First-principles data

We ran r²SCAN+rVV10 on a surface O atom (bonded to 3 Hf, and to Hf of the adsorbate; 1.3 Å below the adsorbate-free surface's top heavy atom) beside the adsorbed product of the step O-Hf(NEtMe)3* → O-Hf(NEtMe)(NMeCHMe)* + HNEtMe (earlier: Hf(NEtMe)4 binds at O-H and loses NEtMe as HNEtMe) on hydroxylated monoclinic HfO2(-111), with 2.3 terminal OH and 2.3 bridging OH per nm² (coverage 0.76 per nm²) (remark: the product may have lower forms) and found that its shortest O-Hf bond distance is 2.22 Å, its O-Hf bond length (max) is 2.30 Å and its distance from surface O to the bonded Hf atom of the adsorbate is 2.06 Å.